Calculated properties

Calculations on the SiN(C(CH3)(NCH(CH3)2))(CH(CH3)2)/Cu(111) adsorption system with rev-vdW-DF2 yield a closest N(ads)–Cu(surf) contact of 2.10 Å, a closest Si(ads)–Cu(surf) contact of 2.21 Å, a d_max(C-C) within the adsorbate of 1.53 Å, a r_max(C–N), adsorbate-internal bonds of 1.49 Å and a N–Si bond length in the adsorbate of 1.77 Å.